We ran r²SCAN+rVV10 on the band of the Si-Si stretch of SiH3 bonded to Si (mixed with the Si-Si stretch of SiH2 bonded to two Si; motion of the slab's own bonds; one mode per cell) at the reacting site before the step Si2H5* → SiH* + SiH4(g) (at two bonded surface atoms (Si-Si2H5 and Si-H)) on otherwise H-terminated Si(110) (A_cell = 1.3 nm²) and found that its average length of the stretching bonds is 2.340 Å and its k∥ (Cartesian, interatomic, along the bond) is 9.3 eV/Å².

When the band of the O-H stretch of hydrogen-bonded OH bonded to Si (the lower in wavenumber of 2 such; one mode per cell) at the reacting site after the step (O)2Hf(NEtMe)2* + H2O → (O)2Hf(NEtMe)(OH)* + HNEtMe (earlier: Hf(NEtMe)4 binds at O-H and loses NEtMe as HNEtMe, then the grafted group loses NEtMe as HNEtMe to another O-H) on amorphous SiO2 surface model (OH coverage = 4.1 nm⁻²) (A_cell = 1.5 nm²) is calculated with r²SCAN+rVV10 (remark: one small patch, and a learned potential made the glass; the product may have lower forms), the average length of the stretching bonds is 0.984 Å, the k∥ (Cartesian, interatomic, along the bond) is 38.5 eV/Å² and the HB length (H...O) is 1.61 Å.

When the band of the Hf-O stretch of OH bonded to Hf (one mode per cell) at the reacting site before the step O-H* + TaCl5 → O-TaCl4* + HCl on hydroxylated monoclinic HfO2(-111), with 2.3 terminal OH and 2.3 bridging OH per nm² (1.3 nm² cell) is calculated with rev-vdW-DF2, the average length of the stretching bonds is 2.050 Å.

When the band of the symmetric Si-C stretch of CH3 bonded to Si (mixed with the symmetric Si-N stretch of NH bonded to two Si; 2 modes per cell) at the reacting site after the step N-H* + SiMe3(NMe2) → N-SiMe2(NMe2)* + CH4 on β-Si3N4(0001) with 6.0 NH2/nm² and 6.0 NH/nm² (A_cell = 1.5 nm²) is calculated with r²SCAN+rVV10 (remark: the product may have lower forms), the average length of the stretching bonds is 1.871 Å, the k∥ (Cartesian, interatomic, along the bond) is 14.4 eV/Å² and the contribution of the assigned motion to the band is 29 %.